Calculated properties

* H-terminated Si(001)-(2×1) apart from the reaction site, with one subsurface Ga atom directly below the reaction site, reaction B2H6(g) → BH3* + BH3(g) (dissociative adsorption) at the two atoms of one dimer (bare Si and bare Si), cell cross-section 2.36 nm² parallel to the surface: r2SCAN+rVV10 B-Si bond length of the newly formed bond in the product 2.10 Å
* clean Si0.25Ge0.75(001)-(2×1), reaction BH3(g) → BH2* + H* (dissociative adsorption) at the two atoms of one dimer (bare Si and bare Si), cell cross-section 2.51 nm² parallel to the surface: r2SCAN+rVV10 (remark: one random arrangement of the alloy) B-Si bond length of the newly formed bond in the product 1.94 Å, H-Si bond length of the newly formed bond in the product 1.50 Å
* Si(001)-(2×1)-H surface, one Ge atom located just below the surface reaction site, reaction BH3(g) + H* → BH2* + H2(g) (exchange with a surface group; the two bonds swap partners) at a surface Si atom, cell cross-section 2.36 nm² parallel to the surface: r2SCAN+rVV10 (remark: other bonds change too) B-Si bond length of the newly formed bond in the product 1.92 Å
* otherwise H-covered Si(110), reaction BCl3(g) → BCl2* + Cl* (dissociative adsorption) at two bonded surface atoms (bare Si and bare Si), 1.25 nm² cell: r2SCAN+rVV10 B-Si bond length of the newly formed bond in the product 2.04 Å, Cl-Si bond length of the newly formed bond in the product 2.09 Å
* clean, fully strained Si0.75Ge0.25(001)-2×1, lattice-matched in plane to Si (strain −1.0%), reaction BH3(g) → BH2* + H* (dissociative adsorption) at the two atoms of one dimer (bare Si and bare Si), cell cross-section 2.36 nm² parallel to the surface: r2SCAN+rVV10 (remark: one random arrangement of the alloy) B-Si bond length of the newly formed bond in the product 1.94 Å, H-Si bond length of the newly formed bond in the product 1.50 Å
* clean Si(001)-2×1, with one P atom just under the site, reaction BH3(g) → BH2* + H* (dissociative adsorption) at the two atoms of one dimer (bare Si and bare Si), 2.36 nm² cell: r2SCAN+rVV10 B-Si bond length of the newly formed bond in the product 1.95 Å, H-Si bond length of the newly formed bond in the product 1.50 Å